Calculated properties

At the AM05 level, Cd₄As₅P₃ in No. 3 shows an energy of mixing ΔE_mix (reference states: CdAs₂ and CdP₂, both in space group I4122) of 18.94 meV atom⁻¹. At the AM05 level, Cd₄As₃P₅ in No. 3 shows an energy of mixing ΔE_mix (reference states: CdAs₂ and CdP₂, both in space group I4122) of 18.97 meV atom⁻¹.